* La4Ag2AuIn [R-3m]: r²SCAN modulus of rigidity 15.2 GPa, Young's modulus 41.8 GPa, Poisson's ratio 0.38, crystallographic density D<sub>x</sub> 7.95 g/cm^3, bulk modulus (K) 57.7 GPa, universal anisotropy index (5G_V/G<sub>R</sub> + K<sub>V</sub>/K<sub>R</sub> − 6) 0.73
* Ni<sub>21</sub>Sn<sub>2</sub>B<sub>6</sub> [Fm-3m, cubic], 119Sn Mössbauer parameters: r²SCAN tin isomer shift referenced to SnO<sub>2</sub> or CaSnO<sub>3</sub> 1.26 mm/s, quadrupole splitting (QS) at the Sn site 0.00 mm/s
* Zr4InC2Sb [P-6m2]: r²SCAN spectral position of the reflectivity minimum 410 nm, R at the reflectance dip 39 %
* K2Ni3S4 [Fmmm]: r²SCAN calculated lowest direct bandgap 1.09 eV
* Ni2RuGa3 [P4/mmm]: r²SCAN electronic DOS at the Fermi energy 0.34 per eV per atom
* Sc2Zr3Si4 [P21/c]: r²SCAN ΔE<sub>f</sub> -0.88 eV per atom
* Ho<sub>2</sub>GeI<sub>2</sub> [R-3m, rhombohedral]: r2SCAN+rVV10 shifted to the HSE06 gap static refractive index n(0) 3.36, electronic dielectric constant 11.3, index of refraction at 589 nm 2.86, long-wavelength Δn 0.826, optical birefringence at 589 nm 0.467, lowest photon energy with direct absorption coefficient α<sub>dir</sub> ≥ 1 μm⁻¹ 0.95 eV
* Ba<sub>2</sub>RhPd<sub>3</sub>Bi<sub>4</sub> [P-4m2, tetragonal]: r2SCAN+rVV10 real relative permittivity (n² − k²) at 633 nm -2.8, absorptive part ε<sub>2</sub> of the complex permittivity for 633 nm light 8.6